Calculated properties

r²SCAN ΔSCF on r²SCAN+rVV10 geometries predicts that an O atom (in C2H8AlHfO3; bonded to Al and Hf; accepting an H bond from O) of the adsorbed product of the step Hf-O-H* + AlMe3 → Hf-O-AlMe2* + CH4 (earlier: HfCl4 binds at O-H and loses Cl as HCl, then H2O replaces the grafted group's Cl with OH, releasing HCl (three times)) on SiO₂(101) (α-cristobalite, single SiOH: 4.9 nm⁻²) (surface coverage 0.61 nm⁻²) (remark: its lab check passed, but had no case like this; the product may have lower forms) has an O 1s core ionization energy (relative to the vacuum level of the surface with no adsorbate, calibrated using one experimental peak) of 536.02 eV, a ΔBE(O 1s) vs. the substrate peak of -1.95 eV, an O 1s core-level shift excluding final-state screening, relative to the same line of the substrate of -1.15 eV and a final-state relaxation term in BE(O 1s) − BE(substrate O 1s) of -0.80 eV.